DFT results

rhombohedral Li2AlCrO4 [R-3m, #166]
functional: constrained RPA (on PBEsol's bands without spin)
repulsion U in the frontier d bands by constrained RPA: 4.1 eV
Hund's coupling J in the frontier d bands by constrained RPA: 0.46 eV
ratio U/W of the frontier d bands by constrained RPA: 2.13
ratio of the cost of moving an electron between two ions to its orbitals' spread by hopping: 2.31

cubic Zn2CrO4 [Fd-3m, #227], bands: r2scan
functional: constrained RPA (on r2SCAN's bands without spin)
repulsion U in the frontier d bands by constrained RPA: 3.2 eV
Hund's coupling J in the frontier d bands by constrained RPA: 0.45 eV
ratio U/W of the frontier d bands by constrained RPA: 4.32
ratio of the cost of moving an electron between two ions to its orbitals' spread by hopping: 4.52

Cs2CuBeF6 [P21/m], bands: r2scan
functional: constrained RPA (on r2SCAN's bands without spin)
repulsion U in the frontier d bands by constrained RPA: 7.5 eV
Hund's coupling J in the frontier d bands by constrained RPA: 0.64 eV
ratio U/W of the frontier d bands by constrained RPA: 13.07
ratio of the cost of moving an electron between two ions to its orbitals' spread by hopping: 17.81

rhombohedral LiNiBr3 [R3c, #161], bands: r2scan
functional: constrained RPA (on r2SCAN's bands without spin)
repulsion U in the frontier d bands by constrained RPA: 2.4 eV
Hund's coupling J in the frontier d bands by constrained RPA: 0.39 eV
ratio U/W of the frontier d bands by constrained RPA: 1.72
ratio of the cost of moving an electron between two ions to its orbitals' spread by hopping: 1.83

trigonal SrRu2O6 [P-31m, #162], bands: r2scan
functional: constrained RPA (on r2SCAN's bands without spin)
repulsion U in the frontier d bands by constrained RPA: 3.0 eV
Hund's coupling J in the frontier d bands by constrained RPA: 0.25 eV
ratio U/W of the frontier d bands by constrained RPA: 1.29
ratio of the cost of moving an electron between two ions to its orbitals' spread by hopping: 1.53

orthorhombic silver difluoride (AgF2) [Pbca, #61], bands: r2scan
functional: constrained RPA (on r2SCAN's bands without spin)
repulsion U in the frontier d bands by constrained RPA: 3.1 eV
ratio U/W of the frontier d bands by constrained RPA: 1.80
ratio of the cost of moving an electron between two ions to its orbitals' spread by hopping: 1.85

cubic V2SiO4 [Fd-3m, #227], bands: r2scan
functional: constrained RPA (on r2SCAN's bands without spin)
repulsion U in the frontier d bands by constrained RPA: 5.1 eV
Hund's coupling J in the frontier d bands by constrained RPA: 0.48 eV
ratio U/W of the frontier d bands by constrained RPA: 1.29
ratio of the cost of moving an electron between two ions to its orbitals' spread by hopping: 1.56

cubic molybdenum(III) fluoride (MoF3) [Pm-3m, #221]
functional: constrained RPA (on PBEsol's bands without spin)
repulsion U in the frontier d bands by constrained RPA: 5.8 eV
Hund's coupling J in the frontier d bands by constrained RPA: 0.38 eV
ratio U/W of the frontier d bands by constrained RPA: 3.00
ratio of the cost of moving an electron between two ions to its orbitals' spread by hopping: 3.48

orthorhombic LiAgF3 [Pnma, #62], bands: r2scan
functional: constrained RPA (on r2SCAN's bands without spin)
repulsion U in the frontier d bands by constrained RPA: 4.1 eV
Hund's coupling J in the frontier d bands by constrained RPA: 0.33 eV
ratio U/W of the frontier d bands by constrained RPA: 2.10
ratio of the cost of moving an electron between two ions to its orbitals' spread by hopping: 2.80